## zincblende GaP (F4̄3m, No. 216), Re-on-Ga substitution (Re_Ga)
r2SCAN with HSE06 band edges results
most positive thermodynamically stable charge state: 1 e

## ZrSiO4 (I41/amd), interstitial Ni
DD-RSH-CAM results
remark: a lower state may be missing; this method missed its lab check
most positive thermodynamically stable charge state: 3 e
lowest stable defect charge state: -2 e

## 2H-MoTe₂, Na-on-Mo substitution (Na_Mo)
DFT-HSE06 results
remark: a further charge may be stable
most positive thermodynamically stable charge state: 0.00 e

## cubic ordered AlSb₀.₁₂₅As₀.₈₇₅ (F4̄3m, No. 216), F-on-Sb substitution (F_Sb), ordered alloy
DD-RSH-CAM results
remark: a further charge may be stable
most positive thermodynamically stable charge state: 2 e
lowest stable defect charge state: 0.00 e

## rock-salt PbSe (Fm-3m), F on Se's site
r2SCAN+rVV10 with HSE06 band edges results
remark: a further charge may be stable; this method missed its lab check
most positive thermodynamically stable charge state: 1 e
lowest stable defect charge state: 0.00 e

## luzonite Ga3AlAs4 (P-43m), Sn on Ga's site, an ordered alloy
DFT-HSE06 results
remark: this method missed its lab check
most positive thermodynamically stable charge state: 1 e
lowest stable defect charge state: 0.00 e

## rhombohedral LiNbO₃ (R3c, No. 161), B-on-Nb substitution (B_Nb)
DD-RSH-CAM results
remark: the carriers may be the host's own; a charge may not be stable
most positive thermodynamically stable charge state: 4 e

## ferroelectric SrBi₂Ta₂O₉, Mo-on-Ta substitution (Mo_Ta)
DD-RSH-CAM results
most positive thermodynamically stable charge state: 1 e
lowest stable defect charge state: -1 e

## monoclinic BiSbTe₃ (P2/m, No. 10), Ca-on-Sb substitution (Ca_Sb), ordered alloy
DFT-HSE06 results
remark: this method missed its lab check
most positive thermodynamically stable charge state: 0.00 e
lowest stable defect charge state: -1 e

## cubic ordered AlSb₀.₇₅As₀.₂₅ (P4̄3m, No. 215), Fe interstitial (Feᵢ), ordered alloy
DFT-HSE06 results
remark: a lower state may be missing; this method missed its lab check
most positive thermodynamically stable charge state: 1 e
lowest stable defect charge state: 0.00 e

## tetragonal ordered Mg₀.₅Zn₀.₅Se (P4̄m2, No. 115), Al-on-Zn substitution (Al_Zn), ordered alloy
DD-RSH-CAM results
remark: this method missed its lab check
most positive thermodynamically stable charge state: 1 e
lowest stable defect charge state: 0.00 e

## cubic ordered Mg₀.₂₅Zn₀.₇₅Se (P4̄3m, No. 215), Cu-on-Mg substitution (Cu_Mg), ordered alloy
r2SCAN with HSE06 band edges results
remark: this method missed its lab check
most positive thermodynamically stable charge state: 1 e
lowest stable defect charge state: -1 e

## ordered Hf₀.₅Zr₀.₅O₂ (P1̄, No. 2), Ag-on-Hf substitution (Ag_Hf), ordered alloy
DD-RSH-CAM results
most positive thermodynamically stable charge state: 1 e
lowest stable defect charge state: -3 e

## zincblende ZnS, Cu interstitial (Cuᵢ)
DFT-HSE06 results
remark: a lower state may be missing; this method missed its lab check
most positive thermodynamically stable charge state: 1 e
lowest stable defect charge state: 0.00 e

## alpha-TeO₂, Ir-on-Te substitution (Ir_Te)
r2SCAN with HSE06 band edges results
remark: a further charge may be stable
most positive thermodynamically stable charge state: 2 e

## B4C (Cm), interstitial Pd
DD-RSH-CAM results
remark: a lower state may be missing; a charge may not be stable; this method missed its lab check
most positive thermodynamically stable charge state: 2 e

## triclinic ordered GeSe₀.₇₅S₀.₂₅ (P1̄, No. 2), Br-on-Se substitution (Br_Se), ordered-alloy cell, site 2i, Ge coordination number 3, mean interatomic distance to these Ge atoms 2.56 Å
r2SCAN+rVV10 with HSE06 band edges results
remark: this method missed its lab check
most positive thermodynamically stable charge state: 1 e
lowest stable defect charge state: -1 e

## 1T-HfS2 (P-3m1), Ti on Hf's site
DFT-HSE06 results
remark: this method missed its lab check
most positive thermodynamically stable charge state: 0.00 e
lowest stable defect charge state: -1 e

## tetragonal HfO₂ (P4₂/nmc, No. 137), Er-on-Hf substitution (Er_Hf)
DFT-HSE06 results
remark: not checked against measurements
most positive thermodynamically stable charge state: 1 e
lowest stable defect charge state: -1 e

## rhombohedral BaTiO₃, Sc-on-Ti substitution (Sc_Ti)
DFT-HSE06 results
remark: not checked against measurements
most positive thermodynamically stable charge state: 1 e
lowest stable defect charge state: -1 e

## GaAl7N8 (Cm), interstitial Ag, an ordered alloy
DFT-HSE06 results
remark: a lower state may be missing; this method missed its lab check
most positive thermodynamically stable charge state: 2 e
lowest stable defect charge state: -1 e

## zincblende CdTe, Zr-on-Cd substitution (Zr_Cd)
r2SCAN+rVV10 with HSE06 band edges results
remark: a further charge may be stable
most positive thermodynamically stable charge state: 2 e
lowest stable defect charge state: 0.00 e

## quartz-type GeO₂, Mn-on-Ge substitution (Mn_Ge)
DD-RSH-CAM results
remark: the carriers may be the host's own; a charge may not be stable; this method missed its lab check
most positive thermodynamically stable charge state: 3 e

## InAl3As4 (P-43m), Si on Al's site, an ordered alloy
DD-RSH-CAM results
remark: this method missed its lab check
most positive thermodynamically stable charge state: 1 e
lowest stable defect charge state: -1 e

## tetragonal ordered AlSb₀.₅As₀.₅ (P4̄m2, No. 115), Ge-on-Sb substitution (Ge_Sb), ordered alloy
r2SCAN+rVV10 with HSE06 band edges results
remark: this method missed its lab check
most positive thermodynamically stable charge state: 0.00 e
lowest stable defect charge state: -1 e

## cubic Sc₂O₃ (Ia3̄, No. 206), Mn-on-Sc substitution (Mn_Sc), substitutional site 8a, coordination number 6 with O ligands, mean bond length at the site 2.12 Å
r2SCAN with HSE06 band edges results
remark: a further charge may be stable; this method missed its lab check
most positive thermodynamically stable charge state: 1 e
lowest stable defect charge state: -1 e

## zinc-blende CdS (F-43m), Bi on Cd's site
r2SCAN with HSE06 band edges results
remark: a further charge may be stable
most positive thermodynamically stable charge state: 1 e
lowest stable defect charge state: 0.00 e

## zinc-blende AlP (F-43m), Pt on Al's site
DFT-HSE06 results
most positive thermodynamically stable charge state: 1 e

## rhombohedral Pb₂ZrTiO₆ (R3m, No. 160), Co interstitial (Coᵢ)
DD-RSH-CAM results
remark: a lower state may be missing; a charge may not be stable; a further charge may be stable; this method missed its lab check
most positive thermodynamically stable charge state: 6 e

## monoclinic YAl₃N₄ (Cm, No. 8), Au-on-Y substitution (Au_Y), ordered alloy
r2SCAN with HSE06 band edges results
remark: the carriers may be the host's own; a charge may not be stable
most positive thermodynamically stable charge state: 2 e

## monoclinic ordered Sc₀.₁₂₅Al₀.₈₇₅N (Cm, No. 8), Cl interstitial (Clᵢ), ordered alloy
r2SCAN with HSE06 band edges results
remark: a lower state may be missing; the guest may have taken a host atom's site; a further charge may be stable
most positive thermodynamically stable charge state: 3 e